Formula  Space group  Theory  Theoretical widest band gap in the vicinity of the Fermi level [eV]  Theoretical gap between the highest occupied and lowest unoccupied levels [eV]
Pb6S2Se3Te  Pm, monoclinic  HSE06 hybrid DFT  0.728  0.728